When Sc4AuCuAgCd (R3m) (1 + 1 superlattice) is calculated with r2SCAN, the density is 7.023 g/cm3, the mean nearest-neighbor separation is 2.855 Å, the unit-cell parameter a is 4.797 Å, the c lattice constant is 23.52 Å, the average distance between Ag and its 14 nearest neighbours is 3.150 Å and the average distance between Cu and its 14 nearest neighbours is 3.128 Å.
When FrKAgAuTe$_2$ (P3m1) (1 + 1 superlattice) is calculated with MS-B86bl, the atomic volume is 36 Å³ per atom.
When Cs2BiSbS4 (R3m) (2 + 2 superlattice) is calculated with PET-OMAD-S (machine-learned potential), the atomic volume is 29 Å³ per atom.
We ran PBEsol+DMFT on VCrW6 (Pmmm) (1 + 1 superlattice) and found that its largest paramagnetic-state d-shell local moment at long times is 0.120 Bohr magnetons, its largest instantaneous d-shell magnetic moment is 1.880 Bohr magnetons and its quasiparticle mass enhancement is 1.088.
When Ru2Al3 (I4/mmm) is calculated with PBEsol+DMFT, the largest paramagnetic-state d-shell local moment at long times is 0.045 Bohr magnetons, the largest instantaneous d-shell magnetic moment is 1.364 Bohr magnetons and the quasiparticle mass enhancement is 1.079.
When Sr2MnZnO2SeS (P3m1) (1 + 1 superlattice) is calculated with r2SCAN, the electron band mass is 0.23 mₑ.
When TaNbS (P21/m) (2 + 2 superlattice) is calculated with rVV10, the atomic volume is 18 Å³ per atom.
We ran HSE06 on fluorite-type PtAl2 (Fm-3m) and found that its incompressibility is 140 GPa.
We ran PBEsol on ZrNbMo$_2$Si$_2$ (Pmn2$_1$) and found that its atomic volume is 16 Å³ per atom.
We ran r²SCAN+D3(BJ) on Mo$_3$WTe$_2$S$_2$Se$_4$ (Pm) (2 + 2 superlattice) and found that its atomic volume is 21 Å³ per atom.
We ran PET-OMat-S (machine-learned potential) on PuGa2 (P6/mmm) and found that its atomic volume is 20 Å³ per atom.
We ran optB88-vdW on LuScMn2Ru2Si4 (C222) and found that its magnetization M is 0.5 μB per atom.
When PtSiGe (P4/nmm) (1 + 1 superlattice) is calculated with PET-OMAD-S (machine-learned potential), the formation enthalpy is -0.4 eV atom⁻¹.
We ran WC on LuScCu$_2$Si$_2$ (P$\bar{6}$m2) (2 + 2 superlattice) (remark: doubtful: it includes the strain energy of another functional's geometry) and found that its formation enthalpy is -0.7 eV atom⁻¹.
When CoRuCuAl$_2$ (P4mm) (1 + 1 superlattice) is calculated with r2SCAN, the mean density of states in a window of roughly ±0.4 eV centred on E$_F$ is 0.704 states/eV per atom.
We ran HSEsol on IrPtSi2 (Pmc21) (1 + 1 superlattice) and found that its computed band-gap energy is 0.0 eV.
We ran LDA on Ti$_3$Sn (Pm$\bar{3}$n) (remark: doubtful: it includes the strain energy of another functional's geometry) and found that its formation enthalpy is -0.3 eV atom⁻¹.
We ran WC on NbMoNi$_6$ (P$\bar{6}$m2) (1 + 1 superlattice) and found that its mean density of states in a window of roughly ±0.4 eV centred on E$_F$ is 0.805 states/eV per atom.
When Lu$_2$BiO$_2$ (I4/mmm) is calculated with HSE06 (remark: doubtful: it includes the strain energy of another functional's geometry), the formation enthalpy is -2.8 eV atom⁻¹.
When CsRbH$_2$Te$_2$ (Pm) (1 + 1 superlattice) is calculated with PBEsol (remark: doubtful), the electron band mass is 0.49 mₑ.
When Ti$_6$ZnSn (P4/mmm) (1 + 1 superlattice) is calculated with PBEsol, the mean density of states in a window of roughly ±0.4 eV centred on E$_F$ is 1.246 states/eV per atom.
When Cu$_2$AlGaO$_4$ (P2/c) (2 + 2 superlattice) is calculated with TPSS (remark: doubtful), the hole conductivity effective mass (directional harmonic mean) is 2.052 mₑ.
We ran r2SCAN on Li$_2$Cd$_2$Ag (P4/m) (1 + 1 superlattice) (remark: doubtful) and found that its atomic volume is 18 Å³ per atom.
We ran HSE06 on Sr$_2$FeRuO$_6$ (Fm$\bar{3}$m) and found that its unit-cell parameter a is 7.838 Å, its density is 5.905 g/cm3, its mean nearest-neighbor separation is 2.105 Å and its average distance between Sr and its 12 nearest neighbours is 2.771 Å.